DFT (PBEsol) predicts that Sc₆FeZn₅ (Immm, No. 71) has an E_form of -0.35 eV per atom. r2SCAN meta-GGA predicts that SrPdGa (P6̄2m, No. 189) has an E_form of -0.63 eV per atom. DFT (PBEsol) gives ZnCd₃Hg₂S₆ (P1, No. 1) an E_form of -0.52 eV per atom. DFT-LDA gives Ti₂Co (Fd3̄m, No. 227) (remark: doubtful: it includes the strain energy of another functional's geometry) an E_form of -0.31 eV per atom. DFT-LDA gives Zn₃Ta₂O₈ (C2/c, No. 15) (remark: doubtful: it includes the strain energy of another functional's geometry) an E_form of -2.52 eV per atom. DFT (PBEsol) predicts that CsLaTeS (P1) has an E_form of -1.66 eV per atom. SCAN+rVV10 predicts that CuRe₂Co₃Si₃ (Amm2, No. 38) (remark: doubtful: it includes the strain energy of another functional's geometry) has an E_form of -0.17 eV per atom. MACE-MPA-0 (machine-learned potential) predicts that SrCaCo4Ga3B (C2) has an E_form of -0.23 eV per atom. r²SCAN+rVV10 predicts that V₂PdAgS₄ (P3̄m1, No. 164) (remark: doubtful: it includes the strain energy of another functional's geometry) has an E_form of -0.89 eV per atom. DFT-LDA predicts that ZrNiZn₃ (P2₁/m, No. 11) (remark: doubtful: it includes the strain energy of another functional's geometry) has an E_form of -0.27 eV per atom. r2SCAN meta-GGA gives La₆Co₂Pd (P3̄1m, No. 162) an E_form of -0.14 eV per atom. HSE06 hybrid DFT predicts that Ba₃NF₃ (P2₁/m, No. 11) has an E_form of -2.72 eV per atom.